Compound, System, Method, Remark, Result
(131) twin boundary of C54 TiSi₂ with an interstitial O atom, "most stable site, one solute atom per 0.73 nm², with a the shortest axis and c the longest", r2SCAN, -, shortest O-Si distance from the solute 1.77 Å; shortest O-Ti distance from the solute 2.05 Å; Bader charge of the O solute -1.69 e; Voronoi volume of the O solute 9.5 Å³
NiSi₂(111)/3C-SiC(111) coincidence interface (Si/Si termination) containing interstitial O, "site of lowest segregation energy, one solute atom per 1.13 nm², near-coincidence match of 9:13 surface cells, in-plane rotation 13.9°, misfit accommodated by straining SiC 2.9% and 2.9%", r2SCAN, "an idealized interface, with no sites tried inside the SiC", shortest O-Si distance from the solute 1.67 Å; shortest O-Ni distance from the solute 1.99 Å; Bader charge of the O solute -1.65 e; Hirshfeld magnetic moment of the O solute 0.00 μB; Voronoi volume of the O solute 12.1 Å³
interstitial O at the metastable form of the coincidence interface of tetragonal MoSi2(110) with O-terminated α-quartz SiO2(0001), "site of lowest segregation energy, one solute atom per 1.59 nm², near-coincidence match of 9:7 surface cells, in-plane rotation 19°, misfit accommodated by straining SiO₂ 4.4% and 4%", r2SCAN, "an idealized interface, with no sites tried inside the SiO2; the partner has distorted; the clean interface may be only metastable; the host has moments that may be an artifact", shortest O-Si distance from the solute 1.69 Å; Bader charge of the O solute -1.65 e; Voronoi volume of the O solute 15.5 Å³
interstitial O at the coincidence interface of tetragonal MoSi2(110) with N-terminated TiN(111), "most stable site, one solute atom per 0.71 nm², matched at 4:9 surface cells, rotated by 0.1°, TiN strained by 0.9% and 0.6%", r2SCAN, "an idealized interface, with no sites tried inside the TiN", shortest O-Si distance from the solute 1.78 Å; shortest O-Mo distance from the solute 2.15 Å; Bader charge of the O solute -1.55 e; Voronoi volume of the O solute 10.3 Å³
oxygen interstitial impurity at the (011) twin interface in MnP-type NiSi, "site of lowest segregation energy, one solute atom per 0.66 nm²", r2SCAN, -, shortest O-Si distance from the solute 1.64 Å; shortest O-Ni distance from the solute 1.96 Å; Bader charge of the O solute -1.43 e; Voronoi volume of the O solute 9.8 Å³
interstitial O at the (211) twin boundary in C11b MoSi₂, "site of lowest segregation energy, one solute atom per 0.85 nm²", r2SCAN, -, shortest O-Si distance from the solute 1.64 Å; shortest O-Mo distance from the solute 2.04 Å; Bader charge of the O solute -1.71 e; Voronoi volume of the O solute 10.8 Å³